binary-encounter-Bethe (BEB) theory on G0W0 levels//ωB97X-D3(BJ) predicts that gaseous WF2Cl (name: chlorodifluorotungsten) (remark: not checked against measurements) has a total electron-impact ionization cross section at the peak of 10.7 Å² and an electron energy at the ionization cross section maximum of 84 eV.
PBEsol ΔSCF on r²SCAN geometries predicts that Hf on Al's site next to a vacancy of O in rhombohedral LaAlO3 (R-3c) (charge +1, atom: O with 1 Al at 1.86 Å, 1 Hf at 2.01 Å and 4 La at 2.59 to 2.93 Å, 2.0 Å from the defect) (remark: such values missed their lab check) has an O 1s XPS chemical shift relative to the defect-free host of 0.43 eV.
r²SCAN ΔSCF on r²SCAN+rVV10 geometries predicts that a C atom (bonded to 2 H, N and C; one of 4 alike) of intact adsorbed SiH2(NEt2)2 on surface-hydroxylated m-HfO<sub>2</sub>(-111) (2.3 OH_t and 2.3 OH_br per nm²) (adsorbed at an areal density of 0.57/nm²) (remark: its lab check passed, but had no case like this) has a binding energy E<sub>b</sub> of the carbon 1s level with respect to the vacuum level of the surface without adsorbates (calibrated to one measured line) of 290.17 eV.
r²SCAN+rVV10 gives the reaction O-H* + O-Ta(NMe2)4* → (O)2Ta(NMe2)3* + HNMe2 (later ligand exchange; following O-H* + Ta(NMe2)5 → O-Ta(NMe2)4* + HNMe2; the grafted Ta is bonded to one O of the surface) on OH-terminated α-cristobalite SiO<sub>2</sub>(101) with 4.9 OH nm⁻² as single silanols (1.63 nm² supercell) a zero-point correction to the activation barrier (from an intermediate) of 0.00 eV and a ΔZPE (reactants → separated products) of 0.00 eV.
HSE06 on r²SCAN geometries predicts that an extra silver atom in organosilicate glass (SiCOH) in which every Si bears one methyl group (E<sub>F</sub> = (E<sub>VBM</sub> + E<sub>CBM</sub>)/2) (remark: not checked against measurements; the glass is a bond-switching model) has a q of the most stable charge state of 1 e.
TASK predicts that an O vacancy near the SiO<sub>2</sub>/strained-Si<sub>0.5</sub>Ge<sub>0.5</sub>(001) interface, strain set by Si (at a depth of 1.8 Å in amorphous SiO<sub>2</sub> from interface 1, 2-fold coordinated by Si) (remark: one site in one model; shallow levels aren't counted) has an equilibrium defect charge state across the full band gap of Si<sub>0.5</sub>Ge<sub>0.5</sub> of 0.00 e.
HSE06 ΔSCF on r²SCAN geometries gives an In atom (neighbours O at 2.05, 2.07, 2.09, 2.18 and 2.24 Å; nearest metal Zn at 2.90 Å; 2.28 Å from the defect) at an O vacancy (charge +2; the missing O was bonded to 4 In; nearest metals In at 2.1 Å, In at 2.3 Å, In at 2.5 Å, In at 2.6 Å and In at 3.3 Å) in amorphous In-Zn oxide (In:Zn = 2:1) (remark: not checked against measurements; a learned potential made the glass; without the cell's charged background, about 0.2 eV higher per unit of positive charge) a XPS chemical shift ΔE<sub>b</sub> of the In 3d level relative to its mean in the defect-free film of -0.08 eV.
DFT-HSE06 predicts that an As dangling-bond defect (Ga2In back-bonded) in the near-interface region of the Al<sub>2</sub>O<sub>3</sub>/In<sub>0.5</sub>Ga<sub>0.5</sub>As(110) stack (1.0 Å into the In0.5Ga0.5As from interface 1, the upper (110) face of In0.5Ga0.5As against Al2O3, total charge 0, reaction: As• + H2O → As-OH + H) (remark: one path at one site in one model; the released atom ends up bonded, not free; an end point may not be fully relaxed; more than one step, with one saddle converged; the path dips below its start; not checked against measurements) has a forward barrier height of 1.57 eV.
r²SCAN+rVV10 predicts that the reaction Te (adatom) + As (top layer) → Te (top layer) + As (adatom) (incorporation of an adatom) on pristine (110) facet of AlAs (1.36 nm² supercell) has a change in the cell's outward dipole (with Te in the top layer, and the As atom that it displaced as an adatom nearby, from the slab with Te as an adatom) of -0.07 e Å.
LAK on r²SCAN geometries predicts that an O atom (bonded to 1 In, 1 Ga and 1 Zn; 2.69 Å from the defect) at an O vacancy (charge +2; the missing O was bonded to 3 In and 1 Zn; nearest metals In at 2.3 Å, In at 2.3 Å, In at 2.4 Å, Zn at 2.8 Å and Zn at 3.3 Å) in amorphous multicomponent oxide with In, Ga and Zn cations in a mole ratio of 2:1:3 (remark: such values missed their lab check; a learned potential made the glass) has an electric quadrupole coupling constant C_Q of the O-17 nucleus of 4.92 MHz.
optB88-vdW//rev-vdW-DF2 gives the surface reaction (CH₃)₂NNH₂(ads) → N(CH₃)₂(ads) + NH₂(ads) on CH₂CHCH₂-covered Ir(111) (2.9 CH₂CHCH₂ per nm²) (slab area 1.03 × 10⁻¹⁴ cm² per cell) (remark: the same calculation in rev-vdW-DF2 missed its lab check on clean surfaces' barriers; the layer rearranges into a higher form than its reference, and a lower one may exist) a barrier height from the adsorbed reactant to the transition state of 0.23 eV and a coverage-induced shift of the transition-state energy from its clean-surface value, both relative to the gas phase of 0.83 eV.
HSE06 ΔSCF on r²SCAN geometries gives an O atom (of a hydroxyl; neighbours Zn at 1.96 Å (which has 4 O), Zn at 1.99 Å (4 O), In at 2.18 Å (4 O); H at 1.008 Å; 1.01 Å from the defect) at interstitial H (charge +1; as a hydroxyl; nearest metals Zn at 2.4 Å, Zn at 2.4 Å, In at 2.6 Å, Ga at 2.7 Å and In at 2.9 Å) in amorphous multicomponent oxide with In, Ga and Zn cations in a mole ratio of 5:1:6 (remark: a learned potential made the glass; without the cell's charged background, about 0.2 eV higher per unit of positive charge) a XPS chemical shift ΔE<sub>b</sub> of the O 1s level relative to its mean in the defect-free film of 1.98 eV.
PBEsol ΔSCF on HSE06 geometries predicts that an O atom (bonded to 2 Si at 1.60 to 1.61 Å with an angle of 150°; 3.1 Å from the defect's centre; 3.6 Å into the amorphous SiO2 from the interface at the Si face (0001) of 4H-SiC) at an O vacancy with added 2 H (charge 0; 1.0 Å into the amorphous SiO2 from the interface at the Si face (0001) of 4H-SiC) in a stack of SiO<sub>2</sub>/4H-SiC structure with polar interfaces (remark: atoms' shifts narrowly missed their lab check; one small model of the interface) has a ΔE<sub>B</sub>(O 1s) referenced to the average line position inside the a-SiO<sub>2</sub> layer without the defect of -0.40 eV, an initial-state O 1s CLS vs. the mean line of the defect-free a-SiO<sub>2</sub> interior of -0.23 eV and a final-state contribution to the O 1s core-level shift relative to the mean line inside defect-free amorphous SiO<sub>2</sub> of -0.17 eV.
DD-PBE0 on HSE06 geometries predicts that a pair made of an oxygen vacancy and silicon replacing germanium in rutile GeO<sub>2</sub> (charge +1, spin 1/2, about C2v symmetry, nucleus: Ge with 5 O at 1.83 to 1.90 Å, with the most spin, mean of 2 alike) (remark: this charge is never the stable one; the isotropic part lacks core polarization) has a ⁷³Ge isotropic HF parameter a of -212 MHz and a uniaxial part (A∥ − A<sub>iso</sub>)/2 of the Ge-73 hyperfine tensor of -7.14 MHz.
DFT-r2SCAN predicts that an O vacancy with added S near the interface of amorphous HfO2 on amorphous InGaZnO4 (0.0 Å into the amorphous HfO2 from interface 1) (remark: one site in one model; one charge is only metastable; the glass itself may hold the carrier; includes a wider rearrangement of the stack; the same calculation in HSE06 missed its lab check) has a thermodynamic transition level ε(+4/+3) relative to the valence band maximum of amorphous InGaZnO<sub>4</sub> of 2.13 eV and a thermodynamic transition level ε(+2/+1) relative to the valence band maximum of amorphous InGaZnO<sub>4</sub> of 2.14 eV.
HSE06 on r²SCAN+rVV10 geometries predicts that SnS<sub>2</sub> (P-3m1) (1T, tension along [10-10], other stresses relaxed) (remark: the same calculation in r2SCAN+rVV10 missed its lab check; in r2SCAN+rVV10 an instability sets in before the peak) has a σ<sub>ideal</sub> in tension, estimated at r2SCAN+rVV10's strain of maximum stress of 10.4 GPa.
DFT-HSE06 gives a pair made of sulfur on a lattice site and nitrogen on a lattice site in diamond cubic Si (spin magnetic moments of 0 and 1 μB in charge states +1 and 0, respectively) (remark: depends on the cell's size; such barriers missed their lab check, and real ones can be far lower) a height of the crossing point above the initial-state minimum in the configuration coordinate diagram, electron capture at q = +1 of 0.07 eV and an E<sub>b</sub> (Marcus), electron capture, q = +1 of 0.04 eV.
HSE06 on r²SCAN geometries gives a Ga atom (bonded to 4 O; 3.69 Å from the defect) at interstitial H (charge +1; as a hydroxyl; nearest metals Ga at 2.4 Å, Ga at 2.5 Å, Ga at 2.9 Å, Ga at 3.1 Å and Zn at 3.3 Å) in non-crystalline Ga-Zn oxide of metal composition Ga:Zn = 5:1 (remark: such values missed their lab check; a learned potential made the glass) a C_Q(⁷¹Ga) of -19.8 MHz.
DD-r²SCAN gives a pair made of a silicon vacancy and phosphorus replacing germanium in zinc-blende SiGe (ordered-alloy cell, N↑ − N↓ equivalent to 0 μB with defect charge +1 and 1 μB with defect charge 0) (remark: the carrier changes its orbital on the way; from an extrapolated curve; such barriers missed their lab check, and real ones can be far lower) a height of the crossing point above the initial-state minimum in the configuration coordinate diagram, electron capture at q = +1 of 2.47 eV.
BEEF-vdW on rev-vdW-DF2 geometries predicts that an ordered monolayer of the phosphonic acid C10H6F17O3P (R-PO(OH)2 → RPO3H* + ½ H2, R = 1H,1H,2H,2H-perfluorodecyl) on clean Pd(111) (3.05 molecules/nm², 1 per cell) (remark: this kind of calculation missed its lab check; r2SCAN+rVV10's magnetism here may be an artefact; such changes were mostly too negative) has a work function change upon coating of 0.67 eV.
DFT-HSE06 gives a pair made of iron replacing gallium and arsenic replacing nitrogen in hexagonal GaN (charge +1, spin 2, about C3v symmetry, nucleus: N with 1 Fe at 1.91 Å and 3 Ga at 1.95 to 1.98 Å, 1.91 Å from the atom with the most spin, mean of 3 alike) (remark: may be spin-contaminated) a ¹⁴N HFC principal value A<sub>ii</sub> (lowest in magnitude) of 2.69 MHz, an intermediate-magnitude principal value of the ¹⁴N hyperfine tensor of 3.28 MHz, a ¹⁴N hyperfine A-tensor eigenvalue with the largest absolute value of 5.33 MHz and a core-polarization correction to the ¹⁴N Fermi-contact hyperfine coupling of -1.46 MHz.
r²SCAN on PBEsol geometries gives randomly distributed Ir_Ni substitutional defects in NiSi (Pnma) (3.1 defects per 100 lattice sites, i.e. 6% of the Ni sublattice) a density of states at the Fermi level of 0.26 states/(eV atom).
DFT-r2SCAN gives an O atom (of a hydroxyl; neighbours In at 2.17 Å (which has 5 O), In at 2.26 Å (6 O), Zn at 2.26 Å (5 O); H at 0.971 Å; 0.97 Å from the defect) at interstitial H (charge +1; as a hydroxyl; nearest metals In at 2.6 Å, Zn at 2.7 Å, In at 2.8 Å, Zn at 2.9 Å and In at 3.0 Å) in amorphous multicomponent oxide with In, Ga and Zn cations in a mole ratio of 1:2:1 (remark: not checked against measurements; a learned potential made the glass; without the cell's charged background, about 0.2 eV higher per unit of positive charge; with the core hole its sign may differ) an initial-state oxygen 1s core-electron binding energy minus its mean value in the film without defects of 1.00 eV and an initial-state chemical shift of the O 1s XPS binding energy from the same atom's defect-free value of 1.59 eV.
PBEsol on HSE06 geometries gives vanadium replacing silicon in 4H-SiC (4H polytype, charge -1, spin 1, on the quasi-cubic site of Si, about C3v symmetry, nucleus: C with 4 Si at 1.90 to 1.91 Å, 3.06 Å from the atom with the most spin) an isotropic ¹³C hyperfine coupling constant of -0.72 MHz, a ¹³C anisotropic hyperfine parameter b (A∥ = a + 2b) of 0.60 MHz and a Voronoi spin population of the atom of 0.000 electrons.